Compound  Space group  Functional  Lowest optical-branch frequency at the BZ center (negative for an imaginary mode) [1/cm]
trigonal InAlNSb  P3m1, trigonal  PET-OMat-S (machine-learned potential)  57.87